[binary-encounter-Bethe (BEB) theory on G0W0 levels//ωB97X-D3(BJ)] gaseous RuCpMe(CO), name: carbonyl(cyclopentadienyl)(methyl)ruthenium (remark: not checked against measurements): total EI cross section (50 eV) = 24.1 Å², total EI cross section (70 eV) = 25.4 Å², total EI cross section (100 eV) = 24.7 Å², total EI cross section (200 eV) = 19.7 Å², total EI cross section (500 eV) = 11.7 Å², total EI cross section (1000 eV) = 7.10 Å²
[binary-encounter-Bethe (BEB) theory on G0W0 levels//ωB97X-D3(BJ)] gaseous FeCpEt(CO)2, name: dicarbonyl(cyclopentadienyl)(ethyl)iron (remark: not checked against measurements): total EI cross section (50 eV) = 25.5 Å², total EI cross section (70 eV) = 27.6 Å², total EI cross section (100 eV) = 27.6 Å², total EI cross section (200 eV) = 23.0 Å², total EI cross section (500 eV) = 14.1 Å², total EI cross section (1000 eV) = 8.71 Å²
[binary-encounter-Bethe (BEB) theory on G0W0 levels//ωB97X-D3(BJ)] gaseous OsH, name: osmium monohydride (remark: not checked against measurements): total EI cross section (50 eV) = 8.03 Å², total EI cross section (70 eV) = 8.04 Å², total EI cross section (100 eV) = 7.57 Å², total EI cross section (200 eV) = 5.83 Å², total EI cross section (500 eV) = 3.37 Å², total EI cross section (1000 eV) = 2.03 Å²
[binary-encounter-Bethe (BEB) theory on G0W0 levels//ωB97X-D3(BJ)] gaseous TiF(NH2), name: amidofluorotitanium (remark: not checked against measurements): total EI cross section (50 eV) = 7.67 Å², total EI cross section (70 eV) = 8.29 Å², total EI cross section (100 eV) = 8.31 Å², total EI cross section (200 eV) = 6.99 Å², total EI cross section (500 eV) = 4.33 Å², total EI cross section (1000 eV) = 2.69 Å²
[binary-encounter-Bethe (BEB) theory on G0W0 levels//ωB97X-D3(BJ)] gaseous GeMe3(NEt2), name: (diethylamino)trimethylgermane (remark: not checked against measurements): total EI cross section (50 eV) = 26.9 Å², total EI cross section (70 eV) = 28.1 Å², total EI cross section (100 eV) = 27.0 Å², total EI cross section (200 eV) = 21.0 Å², total EI cross section (500 eV) = 12.1 Å², total EI cross section (1000 eV) = 7.31 Å²
[binary-encounter-Bethe (BEB) theory on G0W0 levels//ωB97X-D3(BJ)] gaseous MoI, name: molybdenum monoiodide (remark: not checked against measurements): total EI cross section (50 eV) = 13.1 Å², total EI cross section (70 eV) = 12.9 Å², total EI cross section (100 eV) = 11.9 Å², total EI cross section (200 eV) = 8.78 Å², total EI cross section (500 eV) = 4.92 Å², total EI cross section (1000 eV) = 2.92 Å²
[binary-encounter-Bethe (BEB) theory on G0W0 levels//ωB97X-D3(BJ)] gaseous MoCpH(CO), name: carbonyl(cyclopentadienyl)hydridomolybdenum (remark: not checked against measurements): total EI cross section (50 eV) = 21.9 Å², total EI cross section (70 eV) = 22.9 Å², total EI cross section (100 eV) = 22.1 Å², total EI cross section (200 eV) = 17.5 Å², total EI cross section (500 eV) = 10.2 Å², total EI cross section (1000 eV) = 6.21 Å²
[binary-encounter-Bethe (BEB) theory on G0W0 levels//ωB97X-D3(BJ)] gaseous Te(NH2)(NEtMe), name: amido(ethylmethylamido)tellurium (remark: not checked against measurements): total EI cross section (50 eV) = 19.3 Å², total EI cross section (70 eV) = 19.9 Å², total EI cross section (100 eV) = 19.0 Å², total EI cross section (200 eV) = 14.7 Å², total EI cross section (500 eV) = 8.45 Å², total EI cross section (1000 eV) = 5.08 Å²